Relaxed structures from a DFT study of Sn on Al's site in LaAlO3 (R-3c)

They can include metastable forms and reference structures, such as a clean host or a free molecule. Learned potentials proposed many of the starting structures, and made any amorphous part.

A periodic cell (Al31La32O96Sn, charge -1), relaxed in r2SCAN:
160
Lattice="0 0 -13.1111 0 -12.3986 4.3704 -10.7375 6.1993 4.3704" pbc="T T T"
Al -5.381 3.099 -10.915
O -2.8 0.049 -9.897
O -1.246 -7.082 -9.766
La -2.686 -4.652 -9.824
O -0.215 -4.703 -9.845
O -1.272 -2.198 -9.84
La -5.365 0.016 -9.835
La -0.116 -0.013 -9.833
O -6.601 2.223 -9.772
La -8.066 4.645 -9.819
O -3.931 -2.38 -9.748
Al -0.013 -3.157 -8.765
Al -5.369 -3.105 -8.719
O -1.464 -8.696 -7.658
La -0.009 -6.196 -7.656
O -1.439 -3.809 -7.704
O -6.809 0.58 -7.662
O -4.143 0.851 -7.737
O -9.503 5.2 -7.707
O -2.58 -6.252 -7.556
La -5.382 -6.204 -7.632
O -4.118 -4.045 -7.641
O -5.244 -1.613 -7.559
La -2.689 -1.566 -7.644
O -1.472 0.61 -7.632
O -7.876 3.039 -7.646
La -5.374 3.095 -7.645
Al -0.042 -9.26 -6.584
Al -5.361 -0.005 -6.568
Al -0.004 -0.002 -6.561
Al -8.115 4.535 -6.567
Al -2.688 -4.641 -6.544
O -0.188 -7.638 -5.576
O -2.782 -3.028 -5.568
O -5.465 1.598 -5.551
O -9.359 3.45 -5.569
O -3.942 -9.903 -5.465
O -5.498 -7.699 -5.49
O -8.148 -3.058 -5.532
La -5.366 -3.093 -5.461
O -9.291 -0.631 -5.493
O -3.91 -0.59 -5.479
La -8.033 1.498 -5.477
O -1.28 -10.12 -5.394
La -2.694 -7.733 -5.45
O -9.308 -5.5 -5.411
O -3.958 -5.461 -5.36
O -6.634 -5.268 -5.441
O -1.273 -5.228 -5.436
O -1.228 -0.85 -5.397
O -6.604 -0.846 -5.403
Al -2.701 -10.834 -4.366
Al -0.012 -6.19 -4.38
Al -2.673 -1.551 -4.388
Al -8.054 -1.545 -4.376
Al -5.365 3.093 -4.37
Al -5.397 -6.185 -4.327
La -8.069 -4.628 -3.359
O -4.101 -2.304 -3.438
O -9.525 -2.235 -3.393
O -4.129 -7.117 -3.262
O -6.847 -6.872 -3.264
O -1.436 -6.905 -3.341
La -2.69 -4.636 -3.266
O -6.798 -2.45 -3.284
O -1.433 -2.496 -3.291
La -5.352 0.029 -3.321
O -9.489 2.173 -3.263
O -4.094 2.159 -3.308
O -6.785 2.368 -3.33
O -10.626 4.594 -3.264
La -8.087 4.57 -3.277
O -2.594 -9.34 -3.207
O -10.636 -4.698 -3.214
O -2.589 -0.058 -3.194
O -7.964 -0.035 -3.224
O -5.325 -4.683 -3.129
Al -2.674 -7.749 -2.187
Al -5.293 -2.996 -2.195
Al -8.055 1.549 -2.182
O -5.206 -1.267 -1.344
O -2.768 -6.146 -1.169
O -0.115 -1.496 -1.188
La -2.671 -10.831 -1.098
O -0.119 -10.81 -1.134
O -6.628 -8.403 -1.082
O -1.259 -8.37 -1.087
La -5.312 -6.245 -1.094
La -0.001 -6.202 -1.101
O -3.851 -3.682 -1.135
O -9.407 -3.534 -1.11
La -8.003 -1.482 -1.1
La -2.671 -1.511 -1.097
O -6.635 0.937 -1.078
La -10.735 3.095 -1.095
O -8.152 3.129 -1.133
La -5.357 3.094 -1.087
O -3.939 -8.58 -1.034
O -1.22 -3.955 -1.022
O -9.322 0.732 -1.031
O -3.894 0.854 -0.963
O -8.623 -6.681 -0.941
O -6.398 -3.28 -0.809
Sn -7.906 -4.742 -0.258
Al -0.001 -9.299 0
Al -2.677 -4.641 -0.008
Al -5.327 0.04 -0.023
Al -0.001 -0.012 -0.003
Al -8.044 4.641 0.011
O -1.429 -10.01 1.029
O -4.111 -5.366 1.022
O -6.764 -0.743 0.991
O -1.438 -0.708 1.029
O -9.495 3.944 1.019
La -2.677 -7.753 1.096
O -1.433 -5.59 1.084
O -9.562 -5.298 1.065
La -10.708 -3.108 1.077
La -0.016 -3.138 1.094
O -9.476 -0.937 1.062
O -4.094 -0.905 1.093
La -8.052 1.549 1.087
O -6.824 3.704 1.134
O -5.219 -7.833 1.188
O -6.778 -5.709 1.232
La -5.309 -3.06 1.179
O -2.589 -3.149 1.165
O -10.626 1.497 1.164
O -5.276 1.505 1.171
O -7.969 -3.164 1.265
Al -2.675 -10.827 2.189
Al -5.337 -6.233 2.224
Al -0.014 -6.217 2.188
Al -8.048 -1.552 2.185
Al -2.685 -1.55 2.184
Al -10.736 3.098 2.181
O -2.78 -9.214 3.184
La -8.055 -4.656 3.239
O -5.464 -4.605 3.237
O -8.161 0.05 3.184
O -1.242 -11.461 3.274
La -0.006 -9.294 3.271
O -9.286 -6.83 3.258
O -3.914 -6.8 3.296
O -6.613 -2.142 3.312
O -9.291 2.486 3.267
O -6.565 -7.084 3.42
O -9.316 -2.363 3.363
Al -2.686 -7.748 4.372
Al -8.045 1.539 4.355
O -4.14 -8.448 5.4
O -6.802 -3.814 5.406
O -9.493 0.853 5.401
La -2.692 -10.842 5.466
La -10.731 -6.201 5.46
O -7.955 -6.25 5.536
O -9.485 -4.026 5.466
O -10.641 -1.598 5.529
La -8.062 -1.571 5.456
Al -8.057 -4.653 6.542
